Calculations on Ga2In5P5As2 [No. 160] ((0001) in-plane biaxial strain of -0.75%) with PET-MAD-S 1.6 (machine-learned potential) yield a minimum optical phonon frequency ω_min at the Γ point (imaginary modes negative) of 30.21 1/cm.
Calculations on PdNO2Br6 [Cmmm] (at 1.5 GPa) with HSE06+D3(BJ) yield a minimum optical phonon frequency ω_min at the Γ point (imaginary modes negative) of -70.87 1/cm.
With MACE-MPA-0 (machine-learned potential), we obtain for Ta2VPt [P4/mmm] a minimum optical phonon frequency ω_min at the Γ point (imaginary modes negative) of 81.70 1/cm.
With rVV10, we obtain for Nb2TeSe3 [No. 156] a minimum optical phonon frequency ω_min at the Γ point (imaginary modes negative) of 23.99 1/cm.
Calculations on the cadmium mercury selenide Cd3Hg2Se5 [No. 160] with r²SCAN yield a minimum optical phonon frequency ω_min at the Γ point (imaginary modes negative) of 17.23 1/cm.
Calculations on the barium calcium germanide BaCa3Ge8 [No. 155] (-4.5% axial strain in the [0001] direction) with GGA-PBEsol yield a minimum optical phonon frequency ω_min at the Γ point (imaginary modes negative) of -50.65 1/cm.
Calculations on SrBiBO4 [C2/m] with r²SCAN yield a minimum optical phonon frequency ω_min at the Γ point (imaginary modes negative) of 46.02 1/cm, a mean electronic dielectric constant ε∞ of 3.998 and an isotropically averaged refractive index n(λ → ∞) of 2.000.
Calculations on ZnNi2Ga [Fm-3m] with N12 yield a minimum optical phonon frequency ω_min at the Γ point (imaginary modes negative) of 173.3 1/cm.
With GGA-PBEsol, we obtain for CsGeTlCl6 [P312] a minimum optical phonon frequency ω_min at the Γ point (imaginary modes negative) of 12.58 1/cm, a mean electronic dielectric constant ε∞ of 3.259 and an isotropically averaged refractive index n(λ → ∞) of 1.805.
With PET-OMAD-S (machine-learned potential), we obtain for the zirconium molybdenum carbide Zr3Mo3C4 [No. 5] a minimum optical phonon frequency ω_min at the Γ point (imaginary modes negative) of 63.08 1/cm.
With PET-MAD-S 1.6 (machine-learned potential), we obtain for yuanjiangite (SnAu) (+1% uniaxial deformation along [0001], cell otherwise fixed) a minimum optical phonon frequency ω_min at the Γ point (imaginary modes negative) of 47.25 1/cm.
With r²SCAN, we obtain for the iron cobalt germanide Fe3Co4Ge [No. 123] (pressure: 8 GPa) a minimum optical phonon frequency ω_min at the Γ point (imaginary modes negative) of 165.8 1/cm.
With GGA-PBEsol, we obtain for the potassium tin cadmium telluride K2SnCd2Te4 [No. 12] a minimum optical phonon frequency ω_min at the Γ point (imaginary modes negative) of 33.67 1/cm, a mean electronic dielectric constant ε∞ of 8.572 and an isotropically averaged refractive index n(λ → ∞) of 2.928.
With PET-OMat-S (machine-learned potential), we obtain for rock-salt titanium(IV) carbide (+1% axial strain in the [110] direction) a minimum optical phonon frequency ω_min at the Γ point (imaginary modes negative) of 454.5 1/cm.
Calculations on the tin silicide SnSi7 [No. 8] ((001) in-plane biaxial strain of -0.8%) with HSE yield a minimum optical phonon frequency ω_min at the Γ point (imaginary modes negative) of 75.44 1/cm.
Calculations on ZnBe3SeTe3 [No. 6] with HSE yield a minimum optical phonon frequency ω_min at the Γ point (imaginary modes negative) of 58.14 1/cm.